Simulation summary

Crystal, Symmetry, Method, Result
Gd2Sc2OsCl4, Cc, r²SCAN, largest altermagnetic splitting between spin-up and spin-down bands 0.20 eV; mean altermagnetic spin-splitting energy ⟨ΔE⟩ 0.044 eV; E(lowest non-altermagnetic order) − E(lowest altermagnetic order) 5.9 meV per magnetic atom
NaCrO(SO4), C2/c, r²SCAN+U, largest atom-resolved magnetic moment 2.20 μ_B; volume magnetization μ_0M 0.00 T; energy advantage of parallel spin alignment over the best alternative arrangement -65.2 meV per magnetic atom